Calculated properties

TlBa2PuO6 in C2/m; r²SCAN; abs(m_spin) on Pu (SOC): 1.11 μ_B
Ce2NpN4 in Pbam; r²SCAN; abs(m_spin) on Ce (SOC): 0.62 μ_B; abs(m_spin) on Np (SOC): 1.40 μ_B; net spin moment μS from a spin-orbit calculation: 2.85 μB per formula unit
UAm2N4 in Pbam; r²SCAN; abs(m_spin) on U (SOC): 0.19 μ_B; abs(m_spin) on Am (SOC): 5.21 μ_B; abs(m_spin) on N (SOC): 0.14 μ_B; net spin moment μS from a spin-orbit calculation: 11.64 μB per formula unit
MgCd2PuO6 in R3; r²SCAN; abs(m_spin) on Pu (SOC): 0.01 μ_B; net spin moment μS from a spin-orbit calculation: 0.01 μB per formula unit
TlCuInF6 in Imma; r2SCAN+U; abs(m_spin) on Cu (SOC): 0.81 μ_B
Li5USe5 in C2/m; r²SCAN; abs(m_spin) on U (SOC): 1.20 μ_B
Cs2TlUCl6 in Pmmn; r2SCAN+U; abs(m_spin) on U (SOC): 2.59 μ_B; net spin moment μS from a spin-orbit calculation: 2.90 μB per formula unit
AuCu3-type UIn3; r²SCAN; abs(m_spin) on U (SOC): 2.42 μ_B
Ce6PuO12 in R-3; r2SCAN+U; abs(m_spin) on Ce (SOC): 0.63 μ_B; abs(m_spin) on Pu (SOC): 3.39 μ_B; net spin moment μS from a spin-orbit calculation: 7.78 μB per formula unit
Rb2EuMgBi2 in P-4m2; r2SCAN+rVV10; abs(m_spin) on Eu (SOC): 6.86 μ_B
TlOsF6 in R-3m; r²SCAN; abs(m_spin) on Os (SOC): 1.36 μ_B
Li2Pb2NpO6 in P-3; r2SCAN+rVV10; abs(m_spin) on Np (SOC): 0.95 μ_B; net spin moment μS from a spin-orbit calculation: 0.95 μB per formula unit
Li7NpSe6 in R3; r²SCAN; abs(m_spin) on Np (SOC): 2.38 μ_B
Cu2VTe3 in C2/m; r²SCAN; abs(m_spin) on V (SOC): 1.89 μ_B; net spin moment μS from a spin-orbit calculation: 1.50 μB per formula unit
Ba5Sb2AsO in Cmc21; r2SCAN+rVV10; abs(m_spin) on As (SOC): 0.24 μ_B
TlBa2YCu2O7 in P4/mmm; r²SCAN; abs(m_spin) on Cu (SOC): 0.49 μ_B